Calculated properties

According to r2SCAN, the point defect Ge_P in ε-VPO5 (space group Cc) (1 in 4) has a substitutional energy of 5.00 eV.

According to r2SCAN+rVV10, the point defect I_Te (site 1 of 3) in Mo2Ta2Se5Te3 (space group P3m1) (1 in 9) (remark: doubtful) has a spin polarization near the Fermi level of -0.79 % and a total spin moment m_s of the cell of 2.451 μB.

According to PBEsol, a (11-20)-oriented Ni3PdGeSi surface (space group P3m1) (4.0 Å film) has a work function of 4.94 eV.

At the HSE06 level, a (11-20)-oriented Al3Co surface (space group P-3m1) (8.4 Å film) shows a calculated bandgap energy of 0.00 eV.

At the PBEsol level, a (010)-oriented Na3Fr2I5 surface (space group C2/m) (9.9 Å film) shows a CBM depth below vacuum of 2.20 eV.

At the r2SCAN level, the point defect Pt_Pd (site 2 of 4) in Ni2Pd9Te (space group P4/mmm) (1 in 18) (remark: doubtful: the cells may be in different spin or electronic states, so their differences needn't come from the stated change) shows a substitutional energy of -0.46 eV.

According to HSE06, the (010) surface of MnGa2O4 (space group C2/m) (4.5 Å film) (remark: not the ground state) has a magnetization M of 0.71 μB per atom.

At the vdW-DF-cx level, CaN6 (space group Fddd) shows a calculated largest energy gap near the Fermi level of 3.576 eV and a calculated ε(lowest unoccupied) − ε(highest occupied) of 3.576 eV.

At the PBEsol level, the (100) surface of K3H2F (space group Immm) (3.9 Å film) shows a CBM depth below vacuum of 0.64 eV.

At the LDA level, Zr6AlO (space group R-3) shows a N(E) within ~0.4 eV of E_F of 0.951 states/eV per atom.

At the r2SCAN+rVV10+SOC level, a (110)-oriented Cd2Ba surface (space group Imma) (4.4 Å film) shows a specific surface energy of 0.70 J m⁻².

According to MACE-MPA-0 (machine-learned potential), PtNiGa (space group C2/m) has an arithmetic mean of the Voigt and Reuss shear moduli of 53.93 GPa, a VRH-averaged elastic modulus E of 147.0 GPa, a ν_H of 0.363, a longitudinal sound velocity v_l (polycrystalline) of 4.364 km/s, a transverse acoustic velocity v_T in polycrystalline form of 2.025 km/s and a Debye temperature (elastic) of 284.4 K.

According to r2SCAN, the point defect V_Ti[0] (site 3 of 4) in Nb3Ti5C4 (space group Cm) (24-atom cell) has an average outward displacement of the defect's nearest neighbors of 0.037 Å and a max. displacement of host atoms of 0.094 Å.

According to r2SCAN, the point defect P_Se in CdMg3Se4 (space group P-43m) (1 in 16) has a substitutional energy of 3.18 eV.

At the r2SCAN level, the (100) surface of ScFe4As2 (space group P42/mnm) (6.9 Å film) shows a magnetization M of 1.64 μB per atom.

According to PBEsol, Na2TiTeO6 (space group R-3) has an electron effective mass m* of 0.60 m_e.

According to r2SCAN+D3(BJ)+SOC, a neutral Al-on-Ga antisite in BaZnGa2Al (space group I-4m2) (25-atom cell) has a N(E) within ~0.4 eV of E_F of 0.319 states/eV per atom.

At the PBEsol level, Bi substituting for Sn in SnTiO3 (space group Pm) (1 in 6) (remark: doubtful) shows a total spin moment m_s of the cell of 0.332 μB and a maximum local spin moment of 0.066 μB.

According to r2SCAN, a (0001)-oriented CoFe6 surface (space group R-3m) (11.3 Å film) has a work function of 3.85 eV.

At the r2SCAN level, the point defect V_Ge[0] (site 4 of 5) in Ge5Si5C2 (space group P1) (24-atom cell, from the pure elements) shows a formation enthalpy of 1.45 eV.

According to r2SCAN+D3(BJ), an ultrathin sheet of 1T-Ta2CS2 (2 layers) has a cleaving energy of 0.51 J m⁻².

At the HSE12 level, a (010)-oriented Pb2CaTe3 surface (space group Immm) (12.8 Å film) shows a calculated smallest direct gap of 2.059 eV.

At the r2SCAN level, Bi substituting for Sb in La3CSb (space group P63/mmc) (1 in 6) shows an a of 7.110 Å, a c of 6.259 Å, an average distance from the impurity site to the 12 nearest atoms of 3.676 Å and a change in average atomic volume of 0.525 %.

At the LDA level, the point defect Au_Ni in Ga3Ni2Ru (space group P4/mmm) (1 in 8) shows a N(E) within ~0.4 eV of E_F of 0.443 states/eV per atom.

According to r2SCAN, a (101)-oriented Sn4SbAs2 surface (space group I-42m) (5.2 Å film) has a mean nearest-neighbor separation of 2.709 Å, a film thickness measured between the outermost atomic centers of 3.497 Å and a shortest nearest-neighbor distance of 2.633 Å.

According to HSE06, Pd2AgSn (space group Fm-3m) has a calculated bandgap energy of 0.00 eV.

According to r2SCAN, V2Ta3Hf2C7 (space group R3m) has an a of 3.149 Å and a c of 53.16 Å.

At the rev-vdW-DF2 level, Ga2In5AlTe2Se6 (space group Pm) shows a mean atomic volume of 29.4 Å^3/atom.

According to PBEsol, a (10-10)-oriented SnIn5 surface (space group R32) (8.2 Å film) has a mean nearest-neighbor separation of 3.147 Å, a film thickness measured between the outermost atomic centers of 6.697 Å and a shortest nearest-neighbor distance of 3.030 Å.

At the BLYP level, the point defect V_N[0] (site 3 of 4) in Hf3Si3N8 (space group C2) (28-atom cell, from the pure elements) (remark: doubtful: it includes the strain energy of another functional's geometry) shows a formation enthalpy of 3.23 eV.

According to PBEsol, a (10-11)-oriented Au3Pd3Mg surface (space group P63/m) (7.6 Å film) has a specific surface energy of 1.59 J m⁻².

According to optB88-vdW, a (010)-oriented Zn2NiSc3 surface (space group Cmmm) (20.6 Å film) has a specific surface energy of 1.66 J m⁻².